Computed values

Formula; Space group; Case; Method; Remark; Result; measured
ZrZnAg; P4/nmm; -; r2SCAN+SOC; -; mean atomic volume 18.1 Å³/atom; -
monoclinic CClGeO2; C2/m; -; DFT-PBEsol; -; mean atomic volume 17.2 Å³/atom; -
tetragonal AgAsGa2Se2; I-4m2; -; DFT-PBEsol; -; incompressibility 62 GPa; -
rhombohedral AlIn6Sb7; R3m; -; B3LYP+SOC; -; calculated E_gap 0.26 eV; -
KHI2; C2/c; -; MACE-MPA-0 (machine-learned potential); doubtful: it relaxed to a cell whose proportions differ from the given one's by over 8%; mean atomic volume 42.1 Å³/atom; -
tetragonal BrCd2ClF4Na2; I4mm; -; DFT-PBEsol; -; average electron effective mass 0.39 m₀; -
hexagonal Co3Ga2Sr; P6/mmm; -; DFT (r2SCAN); doubtful; ΔHf -0.08 eV per atom; -
hexagonal CaF6KY; P-6; -; DFT-PBEsol; -; calculated smallest valence-to-conduction band gap at the same k-point 7.495 eV; -
rhombohedral Mg2O7Zn5; R3m; -; DFT (LDA); doubtful: it includes the strain energy of another functional's geometry; ΔHf -2.07 eV per atom; -
trigonal SeTeZn2; P3m1; -; DFT (r2SCAN); -; calculated smallest valence-to-conduction band gap at the same k-point 1.028 eV; ZnSe0.5Te0.5 (alloy, F-43m): band gap 2.12 eV
orthorhombic BRh2; Pnnm; -; hybrid DFT (HSE06); -; ΔHf -0.39 eV per atom; -
tetragonal GaPt8; I4/mmm; -; PET-OMat-S (machine-learned potential); without LO-TO splitting; ω_max(Γ) 168 1/cm; -
rhombohedral Hg2S5Te2Zn5; R3m; -; hybrid DFT (HSE06); -; calculated E_gap 0.65 eV; -
triclinic As6CdGe3MgZn; P1; -; hybrid DFT (HSE06); -; mean atomic volume 24.3 Å³/atom; -
BaGeAs2O8; C2/m; -3% biaxial strain in the (001) plane; r2SCAN+D3(BJ)-ATM; -; "lowest zone-center optical phonon frequency (negative if imaginary) 82.73 1/cm; ⟨ε∞⟩ 3.160; direction-averaged n(0) 1.778"; -
monoclinic F8MgNbO2V; Cm; +2.4% [100] uniaxial strain; r2SCAN+D3(BJ); -; mean atomic volume 14.9 Å³/atom; -